First-principles data

Compound; Space group; System; Theory; Remark; Result
the reaction Ta(CH3)3Cl2* + AlH3* → Ta(CH3)3Cl* + AlH3Cl* on Al-terminated Al3Ta(110); -; -; optB88-vdW//rev-vdW-DF2; "this method puts whole depositions too far uphill; an adsorbed state has a lower form, perhaps behind a barrier"; ΔE_r (each adsorbed species calculated separately) -1.57 eV
amorphous mixed oxide of indium, gallium and zinc in the atomic proportions 3:1:2; -; O atom (bonded to 3 In and 1 Zn at 2.09 to 2.18 Å), defect-free, quenched sample 7; r²SCAN; "such values missed their lab check; a learned potential made the glass; the sign means little, as η is near 1"; "oxygen-17 quadrupolar coupling C_Q -1.62 MHz; quadrupolar asymmetry parameter η_Q 0.95"
Ti₂PbC; #194; -; RPBE; not checked against measurements; "Sharvin conductance per unit area through the (0001) plane 0.265 ×10¹⁵ S/m²; Sharvin conductance per unit area through the (10-10) plane 0.683 ×10¹⁵ S/m²; Sharvin conductance per unit area through the (11-20) plane 0.682 ×10¹⁵ S/m²; Sharvin conductance per unit area through the (10-11) plane 0.676 ×10¹⁵ S/m²; mean ballistic G/A, averaged over all planes 0.577 ×10¹⁵ S/m²"
TiO₂ with a rutile-type crystal structure; -; (110) film strained 25% of the way to the lattice of RuO2, space group Cmmm, the ideal rutile cell's axes a ≤ b; r2SCAN+rVV10; "not checked against measurements; functionals disagree on whether it's polar; its symmetry isn't settled; undoped rutile TiO2 comes out much too soft"; ionic polarization calculated from formal charges 0.0 μC cm⁻²